Simulation summary

crystal & system & theory & remark & result \\
\hline
Mg-doped Ru(0001)/bcc Ta(110) coincidence interface & one solute atom per 0.76 nm², matched at 6:5 surface cells, rotated by 19.5°, Ta strained by 0.2% and -1.8% & r2SCAN & this method missed its lab check; an idealized interface, with no sites tried inside the Ta; the conductor would break within itself first & Rice-Wang embrittlement energy per solute atom, signed negative for embrittlers and positive for cohesion enhancers, solute ending up on the Ru fracture surface -1.35 eV; change in work of separation per area for cleavage that leaves the solute on ruthenium -0.28 J/m² \\
H at the coincidence boundary between W (001) and TiN (001) & one solute atom per 0.80 nm², matched at 8:9 surface cells, rotated by 45°, TiN strained by -0.2% and -0.2% & RPBE & the same calculation in r2SCAN missed its lab check; an idealized interface, with no sites tried inside the TiN & change in Griffith work of interfacial separation per solute atom (Rice-Wang, negative if embrittling), solute on the TiN fracture surface 0.51 eV \\
Ge at the coincidence interface of Ru(0001) with Ta-terminated WC-type TaN(0001) & one solute atom per 1.01 nm², matched at 16:13 surface cells, rotated by 13.9°, TaN strained by 2.2% and 2.2% & r2SCAN & this method missed its lab check; an idealized interface, with no sites tried inside the TaN; the host has moments that may be an artifact; the conductor would break within itself first & Rice-Wang embrittlement energy per solute atom, signed negative for embrittlers and positive for cohesion enhancers, solute ending up on the Ru fracture surface -1.02 eV; change in work of separation per area for cleavage that leaves the solute on ruthenium -0.16 J/m² \\
interstitial B at the coincidence interface of Al-terminated θ-CuAl2(001) with Ta-terminated WC-type TaN(0001) & one solute atom per 1.08 nm², matched at 3:15 surface cells, rotated by 15°, TaN strained by 0.1% and -3.7% & PBEsol & the same calculation in r2SCAN missed its lab check; an idealized interface, with no sites tried inside the TaN; the fracture surfaces are metastable; may depend strongly on the coverage; the conductor would break within itself first & change in Griffith work of interfacial separation per solute atom (Rice-Wang, negative if embrittling), solute on the CuAl$_2$ fracture surface -0.33 eV \\
Mo replacing Al at the coincidence-site interface joining the (110) face of NiAl to the (110) face of body-centred cubic Ta & one solute atom per 0.70 nm², matched at 2:3 surface cells, rotated by 0°, Ta strained by 0.1% and 0.1% & r2SCAN & this method missed its lab check; an idealized interface, with no sites tried inside the Ta; the conductor would break within itself first & Rice-Wang embrittlement energy per solute atom, signed negative for embrittlers and positive for cohesion enhancers, solute ending up on the Ta fracture surface 2.03 eV; change in work of separation per area for cleavage that leaves the solute on tantalum 0.47 J/m² \\
Mn on the Al site at the CSL interface between Al-terminated θ-CuAl$_2$(001) and TiN(001) & one solute atom per 0.72 nm², matched at 1:4 surface cells, rotated by 0°, TiN strained by 0.3% and 0.3% & PBEsol & the same calculation in r2SCAN missed its lab check; an idealized interface, with no sites tried inside the TiN & change in Griffith work of interfacial separation per solute atom (Rice-Wang, negative if embrittling), solute on the TiN fracture surface 3.21 eV \\
fcc Cu Σ7 (321)[$\bar{1}$11] symmetrical tilt boundary containing Zr & one solute atom per 0.96 nm² & r2SCAN & only its sign was checked against measurements & free-surface minus interface segregation energy per solute atom (Rice-Wang, negative = embrittling), with the solute at its as-cleaved surface site 0.81 eV; W$_{sep}$(segregated) − W$_{sep}$(clean), as-cleaved solute position 0.14 J/m² \\
Pd at the Σ7 (21-30)[0001] symmetric tilt grain boundary in hcp Ru & one solute atom per 0.61 nm² & r2SCAN & only its sign was checked against measurements; the host has moments that may be an artifact & ΔW$_{sep}$ per solute atom (Rice-Wang), solute at the most stable site of either fracture surface, negative for embrittlement -0.66 eV; segregation-induced change in ideal work of fracture per unit area, solute at its most stable site on either fracture surface -0.17 J/m² \\
sulfur at the coincidence-lattice interface of copper (111) with the (0001) face of β-phase Si$_3$N$_4$ & one solute atom per 0.50 nm², matched at 9:1 surface cells, rotated by 0°, Si3N4 strained by -0.3% and -0.3% & RPBE & the same calculation in r2SCAN missed its lab check; an idealized interface, with no sites tried inside the Si3N4; the conductor would break within itself first; the fracture surfaces are metastable; holds only for this coverage, as the guest rebuilds the face; includes a transfer of charge that parted faces wouldn't have & change in Griffith work of interfacial separation per solute atom (Rice-Wang, negative if embrittling), solute on the Si$_3$N$_4$ fracture surface -0.21 eV \\
Pb segregated at the Σ5 (310)[001] symmetric tilt grain boundary in bcc Mo & one solute atom per 0.78 nm² & r2SCAN & only its sign was checked against measurements & ΔW$_{sep}$ per solute atom (Rice-Wang), solute at the most stable site of either fracture surface, negative for embrittlement -3.05 eV; segregation-induced change in ideal work of fracture per unit area, solute at its most stable site on either fracture surface -0.62 J/m² \\
V at the coincidence interface of Mo(110) with O-terminated α-quartz SiO2(0001) & one solute atom per 1.19 nm², matched at 17:6 surface cells, rotated by 4.7°, SiO2 strained by -0.9% and -4.3% & r2SCAN & this method missed its lab check; an idealized interface, with no sites tried inside the SiO2; the partner has distorted; the conductor would break within itself first; the fracture surfaces are metastable; the bare oxygen-rich face may have a lower form & Rice-Wang embrittlement energy per solute atom, signed negative for embrittlers and positive for cohesion enhancers, solute ending up on the Mo fracture surface 0.47 eV; change in work of separation per area for cleavage that leaves the solute on molybdenum 0.06 J/m² \\
Co substituting for Ni at the Σ9 (221)[1-10] symmetric tilt grain boundary in CsCl-type NiAl & one solute atom per 0.74 nm² & r2SCAN & not checked against measurements; the cut leaves faces that lie above the crystal's plain ones & free-surface minus interface segregation energy per solute atom (Rice-Wang, negative = embrittling), with the solute at its as-cleaved surface site 0.00 eV; W$_{sep}$(segregated) − W$_{sep}$(clean), as-cleaved solute position 0.00 J/m²; surface segregation energy from a substitutional site in bulk NiAl, solute left at its as-cleaved site (negative if bound) 0.18 eV \\
H at the coincidence interface of Cu(111) with two sheets of 2H-MoS2 & one solute atom per 1.04 nm², matched at 19:12 surface cells, rotated by 6.6°, MoS2 strained by -0.2% and -0.2% & rev-vdW-DF2 & the same calculation in r2SCAN missed its lab check; an idealized interface, with no sites tried inside the MoS2 & Rice-Wang embrittlement energy per solute atom, signed negative for embrittlers and positive for cohesion enhancers, solute ending up on the Cu fracture surface -0.57 eV \\
Ru substituting for Co at the coincidence interface of Si-terminated CoSi2(111) with Ta-terminated WC-type TaN(0001) & one solute atom per 0.86 nm², matched at 7:12 surface cells, rotated by 10.9°, TaN strained by -2.2% and -2.2% & PBEsol & the same calculation in r2SCAN missed its lab check; an idealized interface, with no sites tried inside the TaN; the conductor would break within itself first & change in Griffith work of interfacial separation per solute atom (Rice-Wang, negative if embrittling), solute on the TaN fracture surface 1.90 eV \\
Ni incorporated on an interfacial Sc lattice site in a commensurate Al$_3$Sc(111)/Ti(0001) heterostructure & one solute atom per 0.87 nm², matched at 1:4 surface cells, rotated by 0°, Ti strained by -1.6% and -1.6% & PBEsol & the same calculation in r2SCAN missed its lab check; an idealized interface, with no sites tried inside the Ti; the conductor would break within itself first & Rice-Wang embrittlement energy per solute atom, signed negative for embrittlers and positive for cohesion enhancers, solute ending up on the Ti fracture surface 1.51 eV \\
Mn segregated to the coincidence interface between Cu(111) and Mo(110) & one solute atom per 1.11 nm², matched at 10:8 surface cells, rotated by 5.3°, Mo strained by 0.3% and -1.7% & r2SCAN & this method missed its lab check; an idealized interface, with no sites tried inside the Mo; the conductor would break within itself first & Rice-Wang embrittlement energy per solute atom, signed negative for embrittlers and positive for cohesion enhancers, solute ending up on the Mo fracture surface 0.28 eV; change in work of separation per area for cleavage that leaves the solute on molybdenum 0.04 J/m² \\
Ga-doped Cu(111)/bcc Ta(110) coincidence interface & one solute atom per 0.78 nm², matched at 14:10 surface cells, rotated by 10.2°, Ta strained by 3.1% and -2.7% & RPBE & the same calculation in r2SCAN missed its lab check; an idealized interface, with no sites tried inside the Ta; the conductor would break within itself first & Rice-Wang embrittlement energy per solute atom, signed negative for embrittlers and positive for cohesion enhancers, solute ending up on the Ta fracture surface 0.02 eV \\
Co substituting for W at the coincidence interface of tetragonal WSi$_2$(110) with Si-terminated 3C-SiC(111) & one solute atom per 0.71 nm², matched at 4:9 surface cells, rotated by 0.2°, SiC strained by -1.7% and -2.5% & PBEsol & the same calculation in r2SCAN missed its lab check; an idealized interface, with no sites tried inside the SiC & change in Griffith work of interfacial separation per solute atom (Rice-Wang, negative if embrittling), solute on the WSi$_2$ fracture surface -0.81 eV \\
Cr solute at the fcc Rh Σ5 (001) twist grain boundary & one solute atom per 0.72 nm² & r2SCAN & only its sign was checked against measurements & ΔW$_{sep}$ per solute atom (Rice-Wang), solute at the most stable site of either fracture surface, negative for embrittlement -0.14 eV; segregation-induced change in ideal work of fracture per unit area, solute at its most stable site on either fracture surface -0.03 J/m² \\
Zn at the Ir(111)/TiN(111) coincidence interface with Ti-terminated TiN & one solute atom per 1.02 nm², matched at 16:13 surface cells, rotated by 13.9°, TiN strained by 0.8% and 0.8% & PBEsol & the same calculation in r2SCAN missed its lab check; an idealized interface, with no sites tried inside the TiN; the conductor would break within itself first & Rice-Wang embrittlement energy per solute atom, signed negative for embrittlers and positive for cohesion enhancers, solute ending up on the Ir fracture surface -0.71 eV \\
B interstitial at the Σ5 (310)[001] symmetric tilt grain boundary in CsCl-type RuAl & one solute atom per 0.84 nm² & RPBE & not checked against measurements & ΔW$_{sep}$ per solute atom (Rice-Wang), solute at the most stable site of either fracture surface, negative for embrittlement -0.04 eV \\
interstitial C at the coincidence interface of NiAl(110) with Si-terminated 3C-SiC(111) & one solute atom per 1.16 nm², matched at 10:14 surface cells, rotated by 10.9°, SiC strained by 1.4% and -0.6% & PBEsol & the same calculation in r2SCAN missed its lab check; an idealized interface, with no sites tried inside the SiC & change in Griffith work of interfacial separation per solute atom (Rice-Wang, negative if embrittling), solute on the NiAl fracture surface 0.08 eV \\
phosphorus on Ru sites in the RuAl(110) / N-terminated TiN(111) coincidence interface & one solute atom per 1.64 nm², matched at 13:21 surface cells, rotated by 11.3°, TiN strained by 1.7% and -1.2% & PBEsol & the same calculation in r2SCAN missed its lab check; an idealized interface, with no sites tried inside the TiN & change in Griffith work of interfacial separation per solute atom (Rice-Wang, negative if embrittling), solute on the RuAl fracture surface -0.65 eV \\
F at the Cu(111)/Ta$_2$N(0001) coincidence interface (trigonal Ta$_2$N, Ta-terminated) & one solute atom per 0.72 nm², matched at 13:9 surface cells, rotated by 13.9°, Ta2N strained by -1.2% and -1.2% & r2SCAN & this method missed its lab check; an idealized interface, with no sites tried inside the Ta2N; the conductor would break within itself first & Rice-Wang embrittlement energy per solute atom, signed negative for embrittlers and positive for cohesion enhancers, solute ending up on the Cu fracture surface -1.26 eV; change in work of separation per area for cleavage that leaves the solute on copper -0.28 J/m² \\
interstitial N at the coincidence interface of B20 CoSi(001) with two sheets of graphene & one solute atom per 0.77 nm², matched at 4:15 surface cells, rotated by 15°, graphene strained by 0.8% and -3% & rev-vdW-DF2 & the same calculation in r2SCAN missed its lab check; an idealized interface, with no sites tried inside the graphene; the interface was relaxed in a higher electronic state & Rice-Wang work-of-separation change ΔW$_{sep}$ per segregated atom ending up on the exposed graphene (positive if strengthening) 4.32 eV \\
copper substituting for aluminum at the coincidence interface of Al$_3$Sc(111) with Si-terminated zinc-blende (3C) SiC(111) & one solute atom per 1.16 nm², matched at 4:13 surface cells, rotated by 13.9°, SiC strained by 4.1% and 4.1% & PBEsol & the same calculation in r2SCAN missed its lab check; an idealized interface, with no sites tried inside the SiC; the conductor would break within itself first; includes a transfer of charge that parted faces wouldn't have & change in Griffith work of interfacial separation per solute atom (Rice-Wang, negative if embrittling), solute on the SiC fracture surface 1.45 eV \\
F at the coincidence interface of Cu(111) with N-terminated WC-type TaN(0001) & one solute atom per 0.66 nm², matched at 4:3 surface cells, rotated by 30°, TaN strained by -0.6% and -0.6% & RPBE & the same calculation in r2SCAN missed its lab check; an idealized interface, with no sites tried inside the TaN; the fracture surfaces are metastable & change in Griffith work of interfacial separation per solute atom (Rice-Wang, negative if embrittling), solute on the TaN fracture surface -4.24 eV \\
tantalum at the coincidence-lattice interface of iridium (111) with the (0001) face of β-phase Si$_3$N$_4$ & one solute atom per 1.60 nm², matched at 25:3 surface cells, rotated by 30°, Si3N4 strained by 3.2% and 3.2% & RPBE & the same calculation in r2SCAN missed its lab check; an idealized interface, with no sites tried inside the Si3N4; the fracture surfaces are metastable; includes a transfer of charge that parted faces wouldn't have & change in Griffith work of interfacial separation per solute atom (Rice-Wang, negative if embrittling), solute on the Si$_3$N$_4$ fracture surface 3.39 eV \\
Pd at the coincidence interface of Rh(111) with Ti-terminated TiN(111) & one solute atom per 1.00 nm², matched at 16:13 surface cells, rotated by 13.9°, TiN strained by -0.4% and -0.4% & PBEsol & the same calculation in r2SCAN missed its lab check; an idealized interface, with no sites tried inside the TiN; the conductor would break within itself first & Rice-Wang embrittlement energy per solute atom, signed negative for embrittlers and positive for cohesion enhancers, solute ending up on the Rh fracture surface -0.33 eV \\
Y at the Cu(111)/TiN(111) coincidence interface with N-terminated TiN & one solute atom per 0.66 nm², matched at 4:3 surface cells, rotated by 30°, TiN strained by -2.4% and -2.4% & RPBE & the same calculation in r2SCAN missed its lab check; an idealized interface, with no sites tried inside the TiN; may depend strongly on the coverage; the two sides sheared, so it depends on the coverage & Rice-Wang embrittlement energy per solute atom, signed negative for embrittlers and positive for cohesion enhancers, solute ending up on the Cu fracture surface 1.33 eV \\
Ni at the coincidence interface of Rh(111) with N-terminated wurtzite AlN(000-1) & one solute atom per 0.75 nm², matched at 4:3 surface cells, rotated by 30°, AlN strained by -0.1% and -0.1% & RPBE & the same calculation in r2SCAN missed its lab check; an idealized interface, with no sites tried inside the AlN; includes a transfer of charge that parted faces wouldn't have & change in Griffith work of interfacial separation per solute atom (Rice-Wang, negative if embrittling), solute on the AlN fracture surface -0.53 eV \\
W replacing Si at the Σ5 (310) symmetric tilt boundary about [001] in fluorite-structured NiSi$_2$ & one solute atom per 0.92 nm² & PBEsol & not checked against measurements; may depend strongly on the coverage; the fracture surfaces are metastable; the cut leaves faces that lie above the crystal's plain ones & ΔW$_{sep}$ per solute atom (Rice-Wang), solute at the most stable site of either fracture surface, negative for embrittlement 0.27 eV \\